Calculated properties

compound & space group & system & theory & remark & result \\
\hline
ordered GaTe₀.₅Se₀.₅ & P6̄m2 & - & PET-MAD-S 1.6+D3(BJ) (machine-learned potential) & - & volume 27.2 Å^3/atom \\
SnZrTi₂O₈ & I4̄ & -1.2% [001] uniaxial strain & DFT-PBEsol & doubtful & hole conductivity effective mass (directional harmonic mean) 2.680 mₑ \\
ordered GaP₀.₇₅Sb₀.₂₅ & Cm & - & PET-OMat-S (machine-learned potential) & - & frequency of the lowest Γ-point optical mode (negative values denote imaginary frequencies) 53.83 cm⁻¹ \\
Li5In4 & P-3m1 & +0.8% uniaxial strain along [11-20] & DFT-r2SCAN & doubtful: the cell may not be fully relaxed & average nearest-neighbor distance 2.875 Å; min. In–1NN distance 2.836 Å \\